- amorphous InGaZnO4, In atom (neighbours O at 2.09, 2.14, 2.20, 2.28 and 2.31 Å; H at 1.83 Å; nearest metal Zn at 3.00 Å; 1.83 Å from the defect) at an O vacancy holding one H (charge -1; as H on metal; the missing O was bonded to 3 In and 1 Zn; nearest metals Zn at 1.7 Å, In at 2.0 Å, In at 2.3 Å, In at 2.3 Å and Zn at 3.0 Å): LAK ΔSCF on r2SCAN geometries (remark: not checked against measurements; a learned potential made the glass; it may ionize in a larger cell; metals trap two of the electrons, and in HSE06 such forms are almost never as stable as charge +1; without the cell's charged background, about 0.2 eV higher per unit of positive charge) In 3d core-level shift (CLS) from the mean In binding energy in the pristine film -0.31 eV